Simulation summary

With revTPSS, we obtain for trigonal Al6P3AsSb2 (P3m1) (uniaxial [0001] strain of +0.5%) a volume of 23.8 Å³ per atom.
With r2SCAN+D3(BJ), we obtain for gamma-GaSe (R3m) a lattice constant a of 3.755 Å, a lattice constant c of 24.08 Å, a density of 5.038 g/cm³ and a mean distance to the nearest neighbour of 2.443 Å. In experiments on it, a = 3.755, c = 23.91 Å (γ (3R)). In experiments on GaSe (phase not stated), the density is 5.03 g/cm³ (298 K).
Calculations on tetragonal ordered Sn0.5Si0.5O2 (P-42_1m) with DFT-r2SCAN (remark: doubtful) yield a lattice thermal conductivity along the c axis at 300 K of 18.69 W/(m K).
With MS0, we obtain for rhombohedral Sc2C (R-3m) a volume of 17.9 Å³ per atom.
With DFT-PBEsol, we obtain for triclinic SrB2ZrS3O3 (P1) a volume of 16.2 Å³ per atom.
With rVV10, we obtain for tetragonal BiScO2I2 (P4mm) (cell parameters taken from YBiO2I2) a lowest optical phonon at the zone centre (negative if imaginary) of -32.65 cm⁻¹.
Calculations on In3Bi2 (C2/m) with DFT-PBEsol yield a calculated band gap of 0.00 eV.
With evGW0@PBEsol, we obtain for Be3HgS2Se2 (Fmm2) a calculated band gap of 3.05 eV.
With DFT-r2SCAN, we obtain for cubic ordered RuGa0.5Al0.5 (Fm-3m) a density of states within about 0.2 eV of the Fermi level of 0.797 states/eV per atom, a mean Fermi velocity of 5.230 10⁵ m/s, a Drude plasma energy (mean over directions) of 7.269 eV and a resistivity times mean free path, ρλ (mean over directions) of 6.012 10⁻¹⁶ Ω m².
With r2SCAN+SOC, we obtain for tetragonal Zn2Cu4Y (I4/mmm) (ε_biax = +2.25% in the (001) plane) a volume of 14.9 Å³ per atom.
With GAM, we obtain for tetragonal Ga2CuRu (P4/mmm) a volume of 13.7 Å³ per atom.
With DFT-PBEsol, we obtain for tetragonal AlCu2Nb (P4mm) (remark: without LO-TO splitting) a top optical phonon of 319 cm⁻¹.